First-principles data

Crystal; Space group; Functional; Electrons per atom (filled shells, Au 5d); Band centre from the Fermi level (filled shells, Au 5d) [eV]
SrMg₃Au₂; P6/mmm; r²SCAN; 9.8; -4.94